rhombohedral CeAgTeSe (R-3m) by r²SCAN+rVV10 => mean Bader charge (Ag) 0.19 e, mean Bader charge (Ce) 1.76 e, mean Bader charge (Te) -0.79 e, mean Bader charge (Se) -1.16 e
orthorhombic CuTa2O6 (Imm2) by r²SCAN+U => mean Bader charge (Cu) 1.23 e, mean Bader charge (Ta) 3.06 e, mean Bader charge (O) -1.23 e
orthorhombic Ag2SnSeS2 (Cmc2_1) by r²SCAN+rVV10 => mean Bader charge (Ag) 0.42 e, mean Bader charge (Sn) 1.43 e, mean Bader charge (Se) -0.68 e, mean Bader charge (S) -0.79 e
tetragonal HfRuRhGe (I-4m2) by r2SCAN meta-GGA => mean Bader charge (Hf) 1.67 e, mean Bader charge (Ru) -0.80 e, mean Bader charge (Rh) -0.85 e, mean Bader charge (Ge) -0.02 e
orthorhombic SrNp(PO4)2 (Cmce) by r²SCAN+U => mean Bader charge (Sr) 1.70 e, mean Bader charge (Np) 2.76 e, mean Bader charge (P) 3.88 e, mean Bader charge (O) -1.53 e
orthorhombic Ho2Ni2Pb (Cmmm) by r2SCAN meta-GGA => mean Bader charge (Ho) 1.48 e, mean Bader charge (Ni) -0.98 e, mean Bader charge (Pb) -1.00 e
monoclinic Sr2Ca3Bi4 (P2_1/c) by r²SCAN+rVV10 => mean Bader charge (Sr) 1.37 e, mean Bader charge (Ca) 1.37 e, mean Bader charge (Bi) -1.71 e
orthorhombic Tl2PtI5 (Fmmm) by r²SCAN+rVV10 => mean Bader charge (Tl) 0.57 e, mean Bader charge (Pt) 0.08 e, mean Bader charge (I) -0.24 e